Computed values

## N2H4 adsorbed on Mo(110) precovered with 2.7 N(CH3)2 per nm², 1.12 nm² cell
rev-vdW-DF2 results
shortest adsorbate-to-substrate N–Mo bond distance: 2.29 Å
nitrogen–hydrogen bond length in the adsorbate: 1.03 Å
length of the N–N bond in the adsorbed state: 1.46 Å